Simulation summary

Q: What does DD-PBE0 on HSE06 geometries give for substitutional carbon on the oxygen site adjacent to substitutional titanium on the hafnium site in hafnium(IV) oxide (space group Pca21, orthorhombic) (charge -1, spin 1/2, on the O site with 3 Hf at a mean 2.10 Å, about C1 symmetry, nucleus: Ti with 1 C at 1.89 Å and 6 O at 2.07 to 2.38 Å, part of the defect, 1.89 Å from the atom with the most spin) (remark: transition-metal guests' couplings missed their lab check; this charge is never the stable one; much of the isotropic part may be the PAW potential's error; the electron may be partly the host's own; the orbital term is left out, and may be large)?
A: The ⁴⁷Ti isotropic hyperfine coupling constant is 2.15 MHz.

Task: estimate the r²SCAN on HSE06 geometries result for substitutional palladium on the titanium site in rutile titanium(IV) oxide (space group P42/mnm, tetragonal) (charge -2, spin 1, about D2h symmetry, nucleus: Ti with 6 O at 1.86 to 2.03 Å, 3.53 Å from the atom with the most spin, mean of 4 alike) (remark: hardly checked against measurements for such a metal; much of the isotropic part may be the PAW potential's error; the orbital term is left out, and may be large; in a test radical the isotropic part was over 25% off the all-electron value).
Answer: ⁴⁷Ti isotropic hyperfine coupling constant 0.24 MHz